Calculated properties

Within r²SCAN, Pt5Au4 (I4/mmm) is found to have a net magnetic moment of 0.00 μB/atom.